DFT results

Crystal  Symmetry  System  Method  Remark  Result
LuPdIn  P-62m  (10-11) top surface, current in that plane and perpendicular to [-12-10], single crystal with fully diffuse surfaces  r2SCAN + a Boltzmann size-effect model  not checked against measurements; its bulk resistivity comes from a calculation that missed its lab check; the phonons aren't converged  electrical resistivity as a 5 nm thin film at 295 K 79.1 uOhm cm; electrical resistivity as a 10 nm thin film at 295 K 63.0 uOhm cm; electrical resistivity as a 20 nm thin film at 295 K 55.3 uOhm cm
Se_Ga in free-standing monolayer GaSe  -  -  HSE06 hybrid DFT  such values missed their lab check  E(-1/-2) - E_VBM 2.89 eV; E_CBM - E(-1/-2) -0.04 eV; defect level ε(-1/-2) with respect to the vacuum level -3.42 eV
amorphous In-Ga-Zn oxide (In:Ga:Zn = 3:2:1)  -  In atom (neighbours O at 2.03, 2.11, 2.21 and 2.62 Å; nearest metal Ga at 3.37 Å; 1.85 Å from the defect) with the most spin in its sphere at an O vacancy (charge +1; the missing O was bonded to 2 In and 1 Ga; nearest metals In at 1.8 Å, In at 2.1 Å, Ga at 2.3 Å, In at 3.0 Å and Ga at 3.4 Å)  LAK on r2SCAN geometries  not checked against measurements; a learned potential made the glass; it may ionize in a larger cell; the isotropic part lacks core polarization; this form is never the stable one in HSE06  Fermi contact term for ¹¹⁵In 4605 MHz; ¹¹⁵In hyperfine interaction along the principal axis of weakest coupling 4509 MHz; intermediate-magnitude principal value of the ¹¹⁵In hyperfine tensor 4514 MHz; ¹¹⁵In hyperfine interaction along the principal axis of strongest coupling 4791 MHz
amorphous HfO2 on monolayer WS2  -  O atom (bonded to 1 H at 0.97 Å and 3 Hf at 2.42 to 2.49 Å; 1.8 Å into the amorphous HfO2 from the interface) in a stack  HSE06 on HSE06+D3(BJ) geometries  one small model of the interface  ground-state O partial charge from intrinsic atomic orbitals -0.85 e
Ca/Si co-substituted wurtzite GaN with cation-site fractions of 25% Ca and 25% Si  -  σ = 0, single SQS configuration, Ga24Ca12Si12N48  DFT-LDA  not checked against measurements  piezoelectrically stiffened longitudinal sound velocity along the c axis 7.65 km s⁻¹
Sb-substituted 3C-SiC (F-43m, 1.56% of the Si sublattice, dopant concentration 7.6×10²⁰ cm⁻³)  -  periodic dopants in the neutral charge state, lattice vectors of the r2SCAN-relaxed undoped host  r2SCAN meta-GGA  the same calculation in HSE06 missed its lab check  optical effective mass change with SOC relative to the value without SOC (undoped host, rigid bands, equal electron count) 0.0 %
(2×1)-reconstructed Si(100) surface with each dimer atom capped by one Cl  -  surface Si atom (bonded to Cl and Si, and to 2 O of the adsorbate; 1.3 Å below the adsorbate-free surface's top heavy atom; one of 2 alike) beside reacted RuO4 (split into Ru (on Si) and 4 × O (on Si)), adsorbed at a surface density of 0.85 × 10¹⁴ per cm²  PBEsol ΔSCF on r2SCAN+rVV10 geometries  its lab check passed, but had no case like this; other products may be lower  Si 2p3/2 core ionization energy (relative to the vacuum level of the surface with no adsorbate, calibrated using one experimental peak) 107.66 eV; Si 2p3/2 CLS relative to the substrate component 2.65 eV
gas-phase reaction MoO2Cl2(NH2Me) → MoO2Cl2 + MeNH2  -  -  a collision-limit estimate on ωB97M-V//PBE0-D3(BJ)  not checked against measurements  upper limit of log10 k∞ (k∞ in s⁻¹) at 200 °C 9.3; upper limit of log10 k∞ (k∞ in s⁻¹) at 300 °C 10.9; upper limit of log10 k∞ (k∞ in s⁻¹) at 400 °C 12.0